{"compound": "reaction Hf(NH2)(Cp)* → Hf(Cp)* + NH2* on Hf/N-terminated HfN(100)", "method": "harmonic transition-state theory on rev-vdW-DF2", "remark": "this method missed its lab check on barriers", "log10 of the forward rate constant in s⁻¹ (200 °C)": -2.7, "log10 of the forward rate constant in s⁻¹ (300 °C)": 0.1, "log10 of the forward rate constant in s⁻¹ (400 °C)": 2.0, "log10 of the backward rate constant in s⁻¹ (300 °C, per site at unit coverages)": 11.0}
{"compound": "Pt(CH2CHCH2)2 adsorbed on silicon-terminated PtSi(011) (lattice axes b < a < c) with a precoverage of 5.7 I per nm²", "system": "simulation cell of 1.58 nm² in the surface plane", "method": "rev-vdW-DF2", "remark": "the surface itself rearranges; the layer rearranges into a higher form than its reference, and a lower one may exist; an adsorbed state may be short-lived", "shortest bond from adsorbate Pt to surface Si [Å]": 2.35, "shortest bond from adsorbate Pt to surface Pt [Å]": 2.85, "shortest bond from adsorbate C to surface Si [Å]": 1.90, "longest Pt-C bond length within the adsorbate [Å]": 2.37, "longest C-C bond length within the adsorbate [Å]": 1.50}
{"compound": "wurtzite GaN", "space_group": "P63mc", "system": "Fe on Ga's site next to interstitial N, net spin 4 μB at charge +2 and 3 μB at charge +1", "method": "HSE06", "remark": "may be a broken-symmetry spin state; such values missed their lab check", "relaxation energy (charge +2, from the geometry of charge +1) [eV]": 0.82, "Huang Rhys factor (charge +2, from the geometry of charge +1)": 30, "effective phonon energy (charge +2, along the +2/+1 configuration coordinate) [meV]": 24, "relaxation energy (charge +1, from the geometry of charge +2) [eV]": 1.17, "Huang Rhys factor (charge +1, from the geometry of charge +2)": 28, "effective phonon energy (charge +1, along the +2/+1 configuration coordinate) [meV]": 38}
{"compound": "wurtzite AlN", "space_group": "P63mc", "system": "Hf on Al's site next to Mg on Al's site, charge -1, spin 1/2, about Cs symmetry, nucleus: Mg with 4 N at 2.01 to 2.07 Å, part of the defect, 3.11 Å from the atom with the most spin", "method": "PBEsol on HSE06 geometries", "remark": "the isotropic part lacks core polarization", "isotropic ²⁵Mg hyperfine coupling a [MHz]": 0.24, "axial ²⁵Mg hyperfine coupling b (A∥ = a + 2b) [MHz]": -0.04}
{"compound": "amorphous form of HfOF2", "system": "ligand transfer F* + BCl3 → Cl* + BFCl2, which hands Cl to a top Hf atom (originally bonded to 6 F), lateral cell area of 1.39 nm²", "method": "RPBE//r²SCAN+rVV10", "remark": "not checked against measurements; one site of one small amorphous model", "adsorption energy before reaction (negative if bound) [eV]": 0.64, "reaction energy (from the separated reactants to the separated products) [eV]": -0.24, "reaction energy (from the separated reactants to the adsorbed products, before desorption) [eV]": -0.01, "desorption energy of the gaseous product [eV]": -0.23}
{"compound": "In-Ga-Zn oxide (amorphous, 2:1:2 metal atomic ratio)", "system": "Zn atom (bonded to 4 O at 1.85 to 2.08 Å), pristine structure from quench run 5", "method": "LAK on r²SCAN geometries", "remark": "such values missed their lab check; a learned potential made the glass", "quadrupole coupling C_Q of ⁶⁷Zn [MHz]": -30.3}
{"compound": "a-Al2O3/a-InGaZn4O7 stack", "system": "O vacancy with 2 N in place of 2 O beside it (charge +3; spin moment 1 μB; 0.8 Å into the amorphous Al2O3 from the interface; nearest its centre are N at 0.2 Å, N at 1.3 Å and Al at 1.9 Å) in a stack", "method": "PBEsol on HSE06 geometries", "remark": "atoms' shifts narrowly missed their lab check; one small model of the interface; includes a wider rearrangement of the stack; atoms move off their sites", "initial-state Al 2p binding-energy shift caused by the defect (one atom 1.9 Å from the defect's centre) [eV]": 1.27, "initial-state Zn 2p binding-energy shift caused by the defect (one atom 2.0 Å from the defect's centre) [eV]": 1.14, "initial-state Al 2p binding-energy shift caused by the defect (one atom 2.1 Å from the defect's centre) [eV]": 0.61, "initial-state O 1s binding-energy shift caused by the defect (one atom 2.8 Å from the defect's centre) [eV]": 0.96, "initial-state Al 2p binding-energy shift caused by the defect (one atom 2.9 Å from the defect's centre, the lower in value of 2 sorts there) [eV]": 0.83, "initial-state Al 2p binding-energy shift caused by the defect (one atom 2.9 Å from the defect's centre, the higher in value of 2 sorts there) [eV]": 1.05}
{"compound": "Sc,W-codoped polar orthorhombic HfO2 (Pca2₁) with 6.25% Sc and 3.12% W on the cation sites", "system": "fully relaxed, one Hf29Sc2WO64 SQS, lowest unconstrained polarization switching pathway found for 32 f.u.", "method": "r²SCAN", "remark": "not checked against measurements", "switching barrier [meV per formula unit]": 62.6}
{"compound": "monoclinic gallium oxide", "system": "Se substituting for O, threefold-coordinated O site with two octahedral Ga neighbors, charge state +2, Se relaxed off-site, no free-carrier scattering, 1×10²⁰ defects/cm³", "method": "r²SCAN + T-matrix and Boltzmann transport", "remark": "this method missed its lab check on dopants that give free carriers; the defect's scattering is probably a little low", "mean phonon-defect scattering rate (1.5 THz) [ns⁻¹]": 15, "mean phonon-defect scattering rate (2 THz) [ns⁻¹]": 94, "mean phonon-defect scattering rate (3 THz) [ns⁻¹]": 110, "mean phonon-defect scattering rate (4 THz) [ns⁻¹]": 130, "mean phonon-defect scattering rate (6 THz) [ns⁻¹]": 140}
{"compound": "amorphous indium-gallium oxide (1:5 In:Ga)", "system": "O atom (bonded to 1 In and 2 Ga; 3.45 Å from the defect) at an O vacancy holding one H (charge -1; as H on metal; the missing O was bonded to 1 In and 2 Ga; nearest metals Ga at 1.3 Å, Ga at 2.0 Å, In at 2.2 Å, Ga at 3.5 Å and Ga at 3.6 Å)", "method": "r²SCAN", "remark": "such values missed their lab check; a learned potential made the glass; metals trap two of the electrons, and in HSE06 such forms are almost never as stable as charge +1", "quadrupole coupling C_Q of ¹⁷O [MHz]": 4.49, "field-gradient asymmetry η": 0.84}
{"compound": "intermediate of the gas-phase ligand exchange Ir(EtCp)(CO)2 + AlCl3 → IrCl(CO)2 + Al(EtCp)Cl2", "system": "singlet state, after bond formation but before bond cleavage", "method": "PBE0-D3(BJ)//ωB97X-D3(BJ)", "remark": "not checked against measurements", "enthalpy at 298 K relative to the separated reactants [kJ/mol]": -26.8}
{"compound": "V_O + S near the interface of a-HfO2 on a-InGaZn4O7", "system": "0.2 angstroms inside the HfO2 (amorphous) from interface 1", "method": "TASK", "remark": "one site in one model; a metastable level in HSE06; the defect moves or rebonds away from this site; includes a wider rearrangement of the stack; its depth differs with its charge; the same calculation in HSE06 missed its lab check", "transition level above valence band of amorphous InGaZn4O7 (+4/+3) [eV]": 2.11}
{"compound": "vitreous GeSe", "system": "one N2 molecule, at one cell's bottleneck, in a ring of 11 Ge and 5 Se atoms, centred 1.8 Å from the nearest atom of the undisturbed glass, closest contact N to Se 2.88 Å", "method": "r²SCAN+rVV10", "remark": "not checked against measurements; a learned potential made the glass; the top is approximate, as no saddle converged", "barrier to permeation (highest point of the easiest path through the glass, relative to the free gas) [eV]": 1.34, "barrier to diffusion (highest point of the easiest path through the glass, relative to the lowest site) [eV]": 1.12, "zero-point correction to the barrier to permeation [eV]": 0.04}
{"compound": "GaF3(01-12) at its sixfold site", "system": "reaction Ga(acac)* + F* + Sn(acac)2(g) → Ga(acac)2* + SnF(acac)(g) at a top Ga atom (originally bonded to 6 F), 2.01 nm² cell", "method": "rev-vdW-DF2//r²SCAN+rVV10", "remark": "not checked against measurements; a state may be metastable", "reaction energy of the ligand's uptake [eV]": -0.44}
{"compound": "8-formula-unit BaTiO3 perovskite supercell with 6 La substituted for Ba and 6 Al for Ti", "system": "one quasi-random cell, stress-free, space group Ama2, pseudocubic axes a ≤ b ≤ c", "method": "PBEsol on r²SCAN+rVV10 geometries", "remark": "not checked against measurements", "mean Born effective charge of Ba along a [e]": 2.77, "mean Born effective charge of Ba along b [e]": 3.04, "mean Born effective charge of Ba along c [e]": 3.04, "mean Born effective charge of La along a [e]": 4.44, "mean Born effective charge of La along b [e]": 4.35, "mean Born effective charge of La along c [e]": 4.35}
{"compound": "noncentrosymmetric orthorhombic Pca2₁ polymorph of ZrO2", "system": "(011) film, ε_biax = -1%, homogeneous ferroelectric switching with a tetragonal intermediate structure", "method": "HSE06 on r²SCAN+rVV10 geometries", "remark": "not checked against measurements", "switching barrier [meV per formula unit]": 39.2}
{"compound": "Al(EtCp)(CH3)2 adsorbed on Al-terminated NiAl(100)", "method": "rev-vdW-DF2", "remark": "this method missed its lab check on binding energies; an adsorbate's ring lies on the surface, and has nearly left its metal", "harmonic free energy of adsorption at 10 Pa (200 °C) [eV]": -1.31, "harmonic free energy of adsorption at 10 Pa (300 °C) [eV]": -0.97, "harmonic free energy of adsorption at 10 Pa (400 °C) [eV]": -0.63}
{"compound": "gaseous CoHCl", "system": "name: chlorohydridocobalt", "method": "binary-encounter-Bethe (BEB) theory on G0W0 levels//ωB97X-D3(BJ)", "remark": "not checked against measurements", "electron-impact ionization rate coefficient (Maxwellian electrons, kT = 2 eV) [m³/s]": 1.6e-16, "electron-impact ionization rate coefficient (Maxwellian electrons, kT = 3 eV) [m³/s]": 1.4e-15, "electron-impact ionization rate coefficient (Maxwellian electrons, kT = 5 eV) [m³/s]": 9.8e-15, "electron-impact ionization rate coefficient (Maxwellian electrons, kT = 10 eV) [m³/s]": 5.1e-14}
{"compound": "monoclinic HfO2", "space_group": "P21/c", "system": "Br on O's site, charge 0, spin 1/2, on the O site with 3 Hf at a mean 2.08 Å, about C1 symmetry, nucleus: Br with 3 Hf at 2.49 to 2.68 Å and 4 O at 2.60 to 2.84 Å, part of the defect, 2.49 Å from the atom with the most spin", "method": "PBEsol on HSE06 geometries", "quadrupole coupling eQVzz/h of ⁷⁹Br [MHz]": -86.5, "net spin on the atom (in its Voronoi cell) [electrons]": 0.014}
{"compound": "Al3Ru2", "space_group": "No. 139", "system": "W dissolved, chemical potentials bounded by the elemental phases or spontaneous vacancy formation, competing compounds not considered", "method": "RPBE on r²SCAN geometries", "remark": "the same calculation in r2SCAN missed its lab check", "equilibrium activation energy of diffusion by Al vacancies, from its most stable site (Ru-rich) [eV]": 3.02, "equilibrium activation energy of diffusion by Al vacancies, from its most stable site (Al-rich) [eV]": 4.42}
{"compound": "β-Si3N4(0001) terminated with 6.0 NH2 and 6.0 NH groups per nm²", "system": "reaction N-Zr(NH2)(NMe2)2* + NH3 → N-Zr(NH2)2(NMe2)* + HNMe2 (co-reactant's ligand exchange; following N-H* + Zr(NMe2)4 → N-Zr(NMe2)3* + HNMe2 and then N-Zr(NMe2)3* + NH3 → N-Zr(NH2)(NMe2)2* + HNMe2; the grafted Zr is bonded to one NH and one NH2 of the surface), periodic cell with a 1.50 nm² cross section", "method": "RPBE//r²SCAN+rVV10", "remark": "not checked against measurements", "reaction energy (from the separated reactants to the separated products) [eV]": -0.24, "reaction energy (from the separated reactants to the separated products, at the best site found) [eV]": -0.10, "reaction energy (from the separated reactants to the adsorbed products, before desorption) [eV]": 0.02, "desorption energy of the gaseous product [eV]": -0.26}
{"compound": "gas-phase DEA reaction SnF4(PH3) + e⁻ → SnF3(PH3) + F⁻", "method": "CCSD(T)//ωB97X-D3(BJ)", "remark": "not checked against measurements", "thermochemical threshold energy at 0 K [eV]": 1.49}
{"compound": "diamond-cubic Ge", "space_group": "Fd-3m", "system": "S on Ge's site next to interstitial F, net spin 1 μB at charge 0 and 0 μB at charge -1", "method": "HISS", "remark": "one charge is never the lowest (negative U); it has rearranged away from the named sites; one vibration describes it poorly; from an extrapolated curve; such barriers missed their lab check, and real ones can be far lower", "Marcus capture barrier (electron capture at charge 0) [eV]": 0.04, "classical capture barrier from the configuration-coordinate curves (hole capture at charge -1) [eV]": 0.17, "Marcus capture barrier (hole capture at charge -1) [eV]": 0.08}
{"compound": "In-Ga-Zn oxide (amorphous, 3:1:1 metal atomic ratio)", "system": "O atom (bonded to 3 In and 1 Zn; 2.38 Å from the defect) at an O vacancy (charge +2; the missing O was bonded to 2 In and 1 Ga; nearest metals Ga at 1.7 Å, In at 2.1 Å, In at 2.3 Å, In at 3.2 Å and Ga at 3.3 Å)", "method": "r²SCAN", "remark": "such values missed their lab check; a learned potential made the glass", "quadrupole coupling C_Q of ¹⁷O [MHz]": -1.50, "field-gradient asymmetry η": 0.58}
{"compound": "the reaction IrH(PF3)4* → Ir(PF3)4* + H* on Ir(111) precovered with 5.0 P per nm²", "system": "1.61 nm² cell", "method": "optB88-vdW//rev-vdW-DF2", "remark": "the same calculation in rev-vdW-DF2 missed its lab check on clean surfaces' barriers", "activation barrier from the adsorbed reactant [eV]": 1.41, "reverse activation barrier from the separately adsorbed products [eV]": 1.77, "energy of the transition state relative to the gas-phase reactant [eV]": 0.60}
{"compound": "gallium phosphide", "space_group": "No. 216", "system": "Li interstitial at the P-core 30° Shockley partial dislocation, Burgers vector 1/6⟨112⟩, line along ⟨110⟩, glide plane (111), core structure: glide set, with its core atoms paired along the line, one defect per 15.4 Å of line", "method": "HSE06 on r²SCAN geometries", "remark": "not checked against measurements", "most stable charge state (at the core, Fermi level at mid-gap) [e]": -1, "most stable charge state (in the bulk, Fermi level at mid-gap) [e]": 1}
{"compound": "the fourth intermediate in the aqueous cleavage of the Si-N bond of Si(NH2)2(OH)-N(SiH3)2 (a cluster model of silicon nitride) by HF2⁻ with NH4⁺", "system": "3 further explicit waters, etchant at 1 mol/L, its parts already together, associative path; at this point: adduct", "method": "ωB97M-V/SMD//B3LYP-D4", "Si-N Wiberg bond order (bond to the leaving group)": 0.57, "intrinsic atomic orbital charge on the central Si [e]": 1.80, "intrinsic atomic orbital charge on the leaving N [e]": -1.32}
{"compound": "transition state of the gas-phase abstraction Sb(N(CH3)2)3 + H → Sb(CH3NCH2)(N(CH3)2)2 + H2", "system": "doublet-state reaction", "method": "ωB97X-D3(BJ)", "C-H distance (breaking bond) [Å]": 1.26, "C-H Mayer bond order (breaking bond)": 0.62, "H-H distance (forming bond) [Å]": 1.08, "H-H Mayer bond order (forming bond)": 0.34}
{"compound": "zinc selenide", "space_group": "No. 216", "system": "fully relaxed (111)[11-2] shear deformation", "method": "PBEsol", "true shear stress (at 21% shear strain) [GPa]": 3.07, "true shear stress (at 24.5% shear strain) [GPa]": 3.32, "true shear stress (at 28% shear strain) [GPa]": 3.54, "true shear stress (at 31.5% shear strain) [GPa]": 3.72, "true shear stress (at 35% shear strain) [GPa]": 3.89, "true shear stress (at 38.5% shear strain) [GPa]": 4.05}
{"compound": "4H-silicon carbide", "system": "Si-site vacancy adjacent to As substituting for Si, Si h site and Si k site, spin polarization 1 μB at q=-2, 0 μB at q=-3, metastable atomic arrangement at q=-2", "method": "DD-r²SCAN", "remark": "such values missed their lab check", "emission width at 0 K (hole capture at charge -3) [eV]": 0.40}
{"compound": "amorphous indium-gallium oxide (2:1 In:Ga)", "system": "metal with a share of the trapped electrons at an O vacancy holding one H (charge -1; with two electrons trapped on metals)", "method": "LAK on r²SCAN geometries", "remark": "such values missed their lab check, which had only other elements; a learned potential made the glass; most sites may ionize in a larger cell; some sites aren't minima in HSE06; some sites include a lasting rearrangement of the glass; most sites are probably less stable than at charge +1", "size of the quadrupole coupling C_Q of ¹¹⁵In (mean over 26 sites where that is In) [MHz]": 275, "size of the quadrupole coupling C_Q of ¹¹⁵In (lowest of 26 sites where that is In) [MHz]": 98, "size of the quadrupole coupling C_Q of ¹¹⁵In (highest of 26 sites where that is In) [MHz]": 446, "scatter (1σ) of the size of the quadrupole coupling C_Q of ¹¹⁵In (over 26 sites where that is In) [MHz]": 105, "size of the quadrupole coupling C_Q of ¹¹⁵In (mean over the 3 sites where it's bonded to 3 O) [MHz]": 331, "size of the quadrupole coupling C_Q of ¹¹⁵In (mean over the 3 sites where it's bonded to 3 O and 1 H) [MHz]": 387}
{"compound": "single oxygen vacancy with an added NH unit near the amorphous HfO2/amorphous In2O3 heterointerface", "system": "1.3 angstroms inside the In2O3 (amorphous) from interface 1", "method": "HSE06", "remark": "one site in one model; one charge is only metastable; the glass itself may hold the carrier; the passivant doesn't stay bonded at the defect; the defect moves or rebonds away from this site; a nearby site is lower; a lower state of another sort isn't counted; includes a wider rearrangement of the stack; an unsure charge correction; its depth differs with its charge; this method missed its lab check", "transition level above valence band of amorphous In2O3 (+5/+4) [eV]": 2.80}